First-principles data

* CuHo2O14S2Te2 [P-1, no. 2], 300 K: r2SCAN phonon frequency below which 50% of the heat is carried 46 1/cm, phonon frequency below which 90% of the heat is carried 198 1/cm
* GaInO6Zn3 [R3m, no. 160]: r2SCAN powder d_eff 1.45 pm/V, largest second-harmonic generation d coefficient for all-parallel polarisations 3.49 pm/V, Miller's delta 0.048 pm/V